First-principles data

copper(II) oxide [P4_2/mmc] by DFT (PBEsol) -> density of states within about 0.2 eV of the Fermi energy 0.534 states/eV per atom, avg. Fermi velocity vF 3.098 10⁵ m/s